[TM] orthorhombic Pb₂In₄AgLiSr₂ (space group No. 38) (remark: doubtful: it includes the strain energy of another functional's geometry): ΔHf = -0.3 eV atom⁻¹